Formula	System	Functional	Hirshfeld charge on the Ir in the first reactant [e]	Si-H distance (reacting bond in the second reactant) [Å]	Si-H Mayer bond order (reacting bond in the second reactant)	Hirshfeld charge on the Si in the second reactant [e]
oxidative addition of SiH<sub>4</sub> to Ir(hfac)(CO)<sub>2</sub> in the gas phase, giving IrH(SiH<sub>3</sub>)(hfac)(CO)<sub>2</sub>	hfac: hexafluoroacetylacetonate	ωB97X-D3(BJ)	0.10	1.48	0.96	0.29